First-principles data

Within r2SCAN+rVV10 on r2SCAN geometries, one impact of a neutral 25 eV Cl atom on bare W(110) surface (incident along the normal, aimed at a point 0.1 Å from the highest W atom, on a line that passes 0.10 Å from W at the top and 1.48 Å from W 2.1 Å below the top, slab at 0 K, at the moment of the greatest force on the projectile) (remark: not checked against measurements; one trajectory, not a mean) is found to have a potential energy referenced to the undisturbed surface and a distant projectile of 21.39 eV.

Within r2SCAN on r2SCAN+rVV10 geometries, a surface O atom (bonded to H and Ga, and to Si of the adsorbate; donating an H bond to O; 0.3 Å above the adsorbate-free surface's top heavy atom) beside intact adsorbed SiMe3Cl on amorphous InGaZnO4 with 6.9 OH groups/nm² (coverage 0.86 per nm²) (remark: one small patch, and a learned potential made the glass; the surface is metastable, as it has a lower form; partly dissociated, with a bond stretched by over 18%; at best metastable, as a reacted form is lower) is found to have a ground-state Bader charge of O of -1.44 e and a Q_Bader of O (final state, incl. core-hole charge) of -0.90 e.

Mn on Ga's site in wurtzite GaN in P63mc (charge -1, 5 unpaired electrons) was studied in r2SCAN, where its Mn off-site displacement Δr equals 0.01 Å.

A Zn atom (bonded to 4 O; 3.60 Å from the defect) at interstitial H (charge -1; as H on metal; nearest metals Zn at 1.7 Å, Zn at 1.8 Å, Zn at 2.4 Å, Zn at 2.6 Å and Zn at 2.6 Å) in amorphous In-Ga-Zn oxide (In:Ga:Zn = 1:1:4) was studied in HSE06 on r2SCAN geometries (remark: such values missed their lab check; a learned potential made the glass; usually not the lowest form at this charge), where its ⁶⁷Zn C_Q equals 12.1 MHz.

Within ωB97M-V//ωB97X-D3(BJ), the gas-phase dissociative ionization e⁻ + La(iPr-fmd) → La + iPr-fmd⁺ (rearranged) + 2 e⁻ (iPr-fmd: N,N'-diisopropylformamidinato) (remark: not checked against measurements; a ground state's spin is unsure; an atom's spin-orbit lowering may be too small) is found to have a thermodynamic energy threshold E_thr at 0 K of 10.12 eV.

The reaction [C6H5S]* + HfCl4 → Cl* + [C6H5S]HfCl3 at a full inhibitor layer of benzenethiol (bound by PhSH + OH* → C6H5S* + H2O; 4.2 per nm²) on amorphous HfO2 with 6.7 OH per nm² (1.19 nm² cell) was studied in HSE06-D3(BJ)//r2SCAN+rVV10 (remark: not checked against measurements; in the adsorbed product the ligand only bridges to the surface; one patch of a glass that a learned potential made; other bonds change too), where its E(adsorbed products) − E(separated reactants) equals -0.82 eV.

Within scalar-relativistic Hartree-Fock, an isolated neutral Ca–Ag atom pair (lowest electronic state found, head-on collision, by centre-of-mass energy) (remark: not checked against measurements) is found to have a r_min at 1 eV of 2.295 Å, a r_min at 3 eV of 2.030 Å, a r_min at 10 eV of 1.680 Å, a r_min at 30 eV of 1.374 Å, a r_min at 100 eV of 1.063 Å and a r_min at 300 eV of 0.818 Å.

An O atom (bonded to 3 In and 1 Ga; 3.16 Å from the defect) at an O vacancy holding one H (charge +1; as H on metal; the missing O was bonded to 1 In and 3 Ga; nearest metals Ga at 1.8 Å, In at 2.0 Å, Ga at 2.5 Å, Ga at 2.7 Å and Ga at 3.0 Å) in amorphous In-Ga oxide (In:Ga = 1:1) was studied in HSE06 on r2SCAN geometries (remark: such values missed their lab check; a learned potential made the glass), where its ¹⁷O NMR quadrupolar coupling parameter C_Q equals 3.88 MHz.

the gas-phase dissociation nPr → C2H5 + CH2 (parent molecule: propyl radical) was studied in CCSD(T)//ωB97X-D3(BJ) (remark: not checked against measurements), where its D_0 equals 4.15 eV.

Within PBEsol on HSE06 geometries, V_Si in zircon (ZrSiO4) (charge -3, spin 1/2, about Cs symmetry, nucleus: Si with 4 O at 1.62 to 1.63 Å, 3.74 Å from the atom with the most spin) (remark: this charge is never the stable one; the isotropic part lacks core polarization) is found to have an isotropic hyperfine constant a(²⁹Si) of -27.7 MHz and an axial component b of the ²⁹Si hyperfine tensor (A∥ = a + 2b) of -3.18 MHz.

Within PBEsol on r2SCAN+rVV10 geometries, a shorted capacitor of tetragonal (P4mm) PbZr0.5Ti0.5O3 (001) between Al(001) electrodes (17 cation planes thick, ending in (Zr,Ti)O2, ordered alloy, fcc Al strained to fit the film, abrupt single-domain model) (remark: not checked against measurements; carriers spilled into the film in r2SCAN+rVV10, so barriers and fields reflect a pinned band edge, not the interface) is found to have an electric field across the film thickness (negative when opposing the polarisation) of 2.0 MV/cm.

Within rev-vdW-DF2, an ordered monolayer of the carboxylic acid C19H38O2 (R-COOH → RCOO* + H*, R = octadecyl, H* on a surface anion) on bare anatase TiO2(101) (5.17 molecules per nm², 2 per cell) (remark: this kind of calculation missed its lab check; such tilts were far too large) is found to have a mean chain tilt from the substrate normal of 26 degrees.

Within r2SCAN, Pt3Bi2Se2 in I213 (r2SCAN structure) is found to have a ρλ at constant λ of 32.5 ×10⁻¹⁶ Ω m².

Within r2SCAN, O_i defect in amorphous In-Ga oxide, cation ratio In:Ga = 2:1 (at a site where it rests at charge 0 as a peroxide ion, with O bonded to Ga at 1.98 Å, In at 2.30 Å, In at 2.32 Å, and O bonded to Ga at 2.13 Å, In at 2.13 Å, Fermi level at the conduction band minimum, against ½O2) (remark: a learned potential made the glass; not checked against measurements, and a related check on crystals missed; one site in one model) is found to have a formation energy in charge state 0 of 1.01 eV and a formation energy in charge state -2 of -0.34 eV.

Br-atom loss on electron ionization of gaseous TaO2Br (products: TaO2⁺ + Br + 2 e⁻) was studied in ωB97M-V//ωB97X-D3(BJ) (remark: not checked against measurements), where its thermodynamic energy threshold E_thr at 0 K equals 12.53 eV.

Within harmonic transition-state theory on RPBE//rev-vdW-DF2, the reaction NH* + O* → OH* + N* on Ni/Si-terminated NiSi(111) (remark: a much lower path may exist) is found to have a log10(kf/s⁻¹) at 200 °C, per site at unit coverages of 1.8, a log10(kf/s⁻¹) at 300 °C, per site at unit coverages of 3.8, a log10(kf/s⁻¹) at 400 °C, per site at unit coverages of 5.2 and a log₁₀(k_−1/s⁻¹), reverse step, per site with θ = 1 for each reacting adsorbate, T = 300 °C of 7.5.